Simulation summary

ScPtIn$_{2}$ (space group No. 63) by DFT (r2SCAN) -> electrons per atom (filled shells, In 5p) 2.3, band centre from the Fermi level (filled shells, In 5p) -3.31 eV